First-principles data

With HSEsol, we obtain for the C_N defect (next to 1 Al) in Ga2AlNAs2 (P3m1) (12.5% C substitution) a density of states within about 0.4 eV of the Fermi level of 0.076 states/eV per atom.
Calculations on the (0001) surface of Pd3NiSb8 (R-3) (3.7 Å film) with DFT (r2SCAN) (remark: doubtful) yield a work function of 4.31 eV.
Calculations on the neutral Sr_i defect in strontium titanium oxide (Sr2Ti2O5) (P4/mmm) (36 atoms per supercell) with DFT (r2SCAN) yield a density of states within about 0.4 eV of the Fermi level of 0.349 states/eV per atom.
Calculations on the Mo-Ni compound MoNi7 (Fm-3m) with DFT (r2SCAN) yield a lattice constant a of 7.078 Å.
Calculations on the (11-20) surface of Ti3VC2Sb2 (P3m1) (8.0 Å film) with TM (remark: doubtful: it includes the strain energy of another functional's geometry) yield a surface energy of 2.14 J/m².
Calculations on the W_Hf defect in hafnium cobalt germanide (Hf4Co7Ge6) (Im-3m) (1/8 substitution) with DFT (r2SCAN) (remark: doubtful: the cells may be in different spin or electronic states, so their differences needn't come from the stated change) yield a substitution energy of 2.67 eV.
With r²SCAN+rVV10, we obtain for a two-dimensional crystal of platinum tin molybdenum sulfide (PtSnMoS6) (P312) (thickness 1 layer) (remark: doubtful: the cells may differ in a second way, such as a distortion that only some of them made, so their differences needn't come from the stated change) an ionization energy of 6.06 eV.
Calculations on the Zr_Ta defect in TaSiC2 (P-4m2) (1/8 substitution) with DFT (r2SCAN) yield a lattice constant a of 3.241 Å, a lattice constant c of 9.399 Å, a mean distance from the doped site to its 4 nearest neighbours of 2.172 Å and a change in volume per atom of 1.001 %.
With r²SCAN+SOC, we obtain for the neutral V_Pt defect (next to 2 Ga, 8 Pt and 2 Y) in Y-Pt-Ga compound YPt6Ga (P4/mmm) (32-atom host supercell, chemical potentials taken from the elemental phases) (remark: doubtful: it includes the strain energy of another functional's geometry) a formation energy of 1.21 eV.
With DFT (PBEsol), we obtain for the La_Pu defect in plutonium iron boride (PuFe3B2) (P6/mmm) (16.7% La substitution) (remark: doubtful) a lattice constant a of 5.112 Å, a lattice constant c of 2.801 Å, a mean distance from the doped site to its 20 nearest neighbours of 2.954 Å and a change in volume per atom of 1.153 %.
With hybrid DFT (HSE06), we obtain for the neutral V_Cd defect in cadmium monoxide (CdO) (I4/m) (24 atoms per supercell) a theoretical gap between filled and empty levels of 0.246 eV, a net spin moment of the cell of 2 μB and a largest spin moment on one atom of 0.836 μB.
With DFT (r2SCAN), we obtain for CaLaCuSSe2 (Cmcm) a lattice constant a of 4.055 Å, a lattice constant b of 12.95 Å and a lattice constant c of 10.98 Å.
Calculations on Tl3PO4 (P63) with DFT (PBEsol) yield a formation energy of -1.57 eV per atom.
With vdW-DF3-opt1, we obtain for a (10-10) surface slab of Sr-Mg-Ag-Ga compound SrMgAg2Ga2 (approximately 12 Å thick) (remark: doubtful) a density of states within about 0.2 eV of the Fermi level of 0.537 states/eV per atom.
With DFT (PBEsol), we obtain for the Zr-Ag compound Zr2Ag3 (P4/nmm) a density of states within about 0.2 eV of the Fermi level of 0.630 states/eV per atom, a shear modulus (Hill average) of 42.11 GPa, a Young's modulus (Hill average) of 113.7 GPa, an elastic constant C11 of 145.7 GPa, an elastic constant C12 of 127.3 GPa and an elastic constant C13 of 101.7 GPa.
With HISS, we obtain for Ca2RhGeSn (C2/m) a density of states within about 0.4 eV of the Fermi level of 0.307 states/eV per atom.